Simulation summary

CuAu-ordered CuGaS2 (P-4m2) was studied in LDA, where its min. optical phonon freq. at Γ (imag. as negative) equals 84.10 1/cm.
V3MoSi2Ge2 (Pmm2) was studied in PET-OMAD-S (machine-learned potential), where its min. optical phonon freq. at Γ (imag. as negative) equals 113.2 1/cm.
triclinic IBrCl₂ (P1̄) (at 2 GPa) was studied in rVV10, where its min. optical phonon freq. at Γ (imag. as negative) equals 48.84 1/cm.
trigonal BeHg₂STe₂ (P3m1) was studied in PBEsol, where its min. optical phonon freq. at Γ (imag. as negative) equals -50.17 1/cm.
hexagonal Sc₆PtAl₂ (P6̄2m) was studied in PBEsol, where its min. optical phonon freq. at Γ (imag. as negative) equals 79.84 1/cm.
Within PET-OMAD-S (machine-learned potential), ScHgZnAl (F-43m) is found to have a min. optical phonon freq. at Γ (imag. as negative) of 112.6 1/cm.
Within PET-OMAD-S (machine-learned potential), tetragonal VGeBi (I4mm) is found to have a min. optical phonon freq. at Γ (imag. as negative) of 75.97 1/cm.
ZrSi2 (Cmcm) was studied in PET-OMat-S (machine-learned potential), where its min. optical phonon freq. at Γ (imag. as negative) equals 148.8 1/cm.
tetragonal InVO₄ (I4₁/a) (on the lattice of ScVO4) was studied in vdW-DF3-opt1, where its min. optical phonon freq. at Γ (imag. as negative) equals 139.2 1/cm.
NbIr3Si4 (R3) was studied in r2SCAN, where its min. optical phonon freq. at Γ (imag. as negative) equals 88.06 1/cm.
cubic TiNiCuAl (F4̄3m) (at 12 GPa) was studied in LDA, where its min. optical phonon freq. at Γ (imag. as negative) equals 159.8 1/cm.
NiAs-type PtSn (-0.8% biaxial strain in the (11-20) plane) was studied in r2SCAN, where its min. optical phonon freq. at Γ (imag. as negative) equals 73.43 1/cm.
Within PBEsol, monoclinic ordered In₀.₇₅Ga₀.₂₅P₀.₂₅Sb₀.₇₅ (Pm) (+3% shear strain between [001] and [010]) is found to have a min. optical phonon freq. at Γ (imag. as negative) of 25.57 1/cm.
monoclinic Sn₃S₄Se₂ (C2/m) (-1.5% uniaxial strain along [010]) was studied in PET-MAD-S 1.6+D3(BJ) (machine-learned potential), where its min. optical phonon freq. at Γ (imag. as negative) equals 52.22 1/cm.
triclinic PdPtSn₂S₈ (P1̄) (+3.6% biaxial strain in the (100) plane, other dimensions held) was studied in r2SCAN+D3(BJ), where its min. optical phonon freq. at Γ (imag. as negative) equals 76.62 1/cm.
Within PET-OMat-S (machine-learned potential), tetragonal CaSc₂Ru (P4/mmm) is found to have a min. optical phonon freq. at Γ (imag. as negative) of 78.59 1/cm.
Within r2SCAN, layered hexagonal MgMoN₂ (+6.75% shear strain between [0001] and [11-20]) is found to have a min. optical phonon freq. at Γ (imag. as negative) of 115.8 1/cm, a mean electronic dielectric constant ε∞ of 11.24 and an isotropically averaged refractive index n(λ → ∞) of 3.353.
orthorhombic ordered In₀.₇₅Al₀.₂₅As₀.₅Sb₀.₅ (Cmm2) (-1% uniaxial strain along [010]) was studied in BEEF-vdW, where its min. optical phonon freq. at Γ (imag. as negative) equals 41.78 1/cm.
trigonal MoPd₂Au₂ (P3̄m1) was studied in EAM (force field), where its min. optical phonon freq. at Γ (imag. as negative) equals 35.25 1/cm.
monoclinic C₂F₆S (P2₁/m) (at 4 GPa) was studied in HSE06+D3(BJ), where its min. optical phonon freq. at Γ (imag. as negative) equals 35.78 1/cm.
Within PET-OMAD-S (machine-learned potential), Ca2Ge2PAs3 (C2) is found to have a min. optical phonon freq. at Γ (imag. as negative) of 55.71 1/cm.
Within SevenNet-0 (machine-learned potential), VB (Pnma) (on the lattice of MnB) is found to have a min. optical phonon freq. at Γ (imag. as negative) of 215.8 1/cm.
VNi3Se4 (P-43m) was studied in PBEsol, where its min. optical phonon freq. at Γ (imag. as negative) equals 76.81 1/cm.
L12 FeCu3 (Pm-3m) was studied in HSE12 (remark: not the ground state), where its min. optical phonon freq. at Γ (imag. as negative) equals 158.0 1/cm.